Computed values

With DFT (PBE), we obtain for As2 In4 P1 Sb1 (Amm2) a formation energy of -0.18 eV per atom.
Calculations on 2H-WSSe (P6_3mc) (biaxially strained by +1% in the (0001) plane) with optB88-vdW yield a hole mass (harmonic mean over directions) of 0.753 m_e, an energy relative to the unstrained cell of 2.884 meV/atom and a mean in-plane stress, positive in tension of 2.395 GPa.
With DFT (PBE), we obtain for Y2Sc2AlIn3N8 (P2) (-1.5% uniaxial strain along [001]) a longest distance from Sc to its first shell of neighbours of 2.358 Å and a mean transverse strain of 0.372 %.
With WC, we obtain for F2 Mo1 O4 Sn1 (Pmmm) a density of states within about 0.2 eV of the Fermi level of 0.236 states/eV per atom.